Calculated properties

the gas-phase reaction Ga(hfac)3 + H2O → Ga(OH)(hfac)2 + Hhfac, hfac: hexafluoroacetylacetonato by ωB97M(2)//PBE0-D3(BJ) (remark: not checked against measurements; the saddle lies below the separated products; the barrier from the reactants' complex may be much higher) => one-step barrier height in enthalpy at 298 K with respect to the free reactants 75.0 kJ/mol
dissociative electron attachment to gas-phase ZrFCl3 yielding ZrFCl2⁻ + Cl by CCSD(T)//ωB97X-D3(BJ) (remark: not checked against measurements; a ground state's spin is unsure) => 0 K thermochemical threshold energy 3.57 eV